Computed values

## the gas-phase reaction TaCpCl4 → TaCl4 + Cp
a collision-limit estimate on CCSD(T)//PBE0-D3(BJ) results
remark: not checked against measurements
upper-bound log10 k(p→∞) at 200 °C, with k in s⁻¹: -11.2
upper-bound log10 k(p→∞) at 300 °C, with k in s⁻¹: -5.8
upper-bound log10 k(p→∞) at 400 °C, with k in s⁻¹: -2.0

## bare Mo(110), ordered monolayer of the phosphonic acid C11H26NO3P (R-PO(OH)2 → RPO3H* + ½ H2, R = 11-aminoundecyl), 4.09 molecules per nm², 2 per cell
optB88-vdW on rev-vdW-DF2 geometries results
remark: this kind of calculation missed its lab check; such changes were mostly too negative; noisy by about 0.05 eV
work function change upon coating: -2.88 eV